Calculations on Cs3Ca2Cl7 (I4/mmm) with HSE yield a calculated band gap of 6.52 eV. Calculations on Ca2EuNbO6 (R3) with r²SCAN yield a largest atomic moment of 5.93 μB, a magnetisation of 0.51 T and a lead of parallel spins over the best other order of 1 meV per magnetic atom. With r2SCAN+U+rVV10, we obtain for MnBrCl (Pmn2$_1$, orthorhombic) a largest atomic moment of 4.47 μB, a magnetisation of 0.00 T and a lead of parallel spins over the best other order of -30 meV per magnetic atom. Calculations on BaCaMo$_2$O$_8$ (P2/c, monoclinic) with HSE yield a calculated band gap of 5.19 eV.